Simulation summary

Q: What does DFT (r2SCAN) give for Mg4ZnHgAs4 [P3m1] (2 + 2 superlattice)?
A: The enthalpy of formation is -0.5 eV atom⁻¹.

Q: What does PET-OMat-S+D3(BJ) (machine-learned potential) give for HfZrO4 [P21] (2 + 2 superlattice)?
A: The cell volume per atom is 11 Å³ per atom.

Q: What does DFT (PBEsol) give for ordered Zr0.5Hf0.25Ti0.25Si [P2_1, No. 4] (2:2 superlattice)?
A: The enthalpy of formation is -0.9 eV atom⁻¹.

Task: estimate the EAM (force field) result for Ti2CoAl2 [I4mm, No. 107].
Answer: cell volume per atom 16 Å³ per atom

Q: What does hybrid DFT (HSE06) give for U2CuAuSn2 [P-6m2] (1 + 1 superlattice)?
A: The near-Fermi-level density of states (DOS, window half-width ≈ 0.4 eV) is 0.489 states/eV per atom, the DOS spin polarization near EF is 21.08 % and the maximum local spin moment is 2.227 Bohr magnetons.

Task: estimate the HSEsol result for Mo2C [P-3m1, No. 164].
Answer: computed energy gap 0.0 eV
Experiment gives Mo2C (phase not stated) a band gap of 0 eV (a metal, no gap).

Q: What does OFR2 give for BaMg2Pt [Cmcm, No. 63]?
A: The near-Fermi-level density of states (DOS, window half-width ≈ 0.4 eV) is 0.548 states/eV per atom.

Task: estimate the PET-OMat-S (machine-learned potential) result for Ti2Nb2MoCo3 [P4mm, No. 99] (2:2 superlattice).
Answer: enthalpy of formation -0.2 eV atom⁻¹

Task: estimate the PET-OMAD-S+D3(BJ) (machine-learned potential) result for ordered AgAl0.5Ga0.5S2 [I-4, No. 82] (1:1 superlattice).
Answer: enthalpy of formation -0.7 eV atom⁻¹

Task: estimate the DSH result for Ga2VPO8 [P-4, No. 81] (2:2 superlattice).
Answer: strong optical absorption onset E_onset at 10 μm⁻¹ 8.268 eV, optical reflectance for 589 nm light 4.245 %, index of refraction n for 589 nm light 1.519, k (589 nm) 0.000, index of refraction n for 193 nm light 1.659 and k (193 nm) 0.000

Task: estimate the r2SCAN+D3(BJ) result for Ba2AlGaSn2H2 [P3m1] (1 + 1 superlattice).
Answer: CBM effective mass 0.08 m_e

Task: estimate the PET-OMat-S (machine-learned potential) result for ordered ZnTe0.25S0.25Se0.5 [I-4, No. 82] (1:1 superlattice).
Answer: cell volume per atom 24 Å³ per atom